First-principles data

Crystal, Method, E − E_start [eV]
"Si: the Si(001) surface with 1 Cl and 2 Ge added, structure a702a6", PBEsol, -1.21
"HfO2: the (−111) surface of monoclinic HfO2 with 3 F, 1 O and 2 H added, structure 0c881d", PBEsol, -1.18